{"formula": "CrMo₂TiB₄", "sg": "Amm2, orthorhombic", "xc": "PBEsol", "remark": "doubtful: it includes the strain energy of another functional's geometry", "formation energy per atom [eV atom⁻¹]": -0.7}
{"formula": "B₃NPAs", "sg": "Cm, monoclinic", "xc": "MACE-MPA-0 (machine-learned potential)", "formation energy per atom [eV atom⁻¹]": -0.1}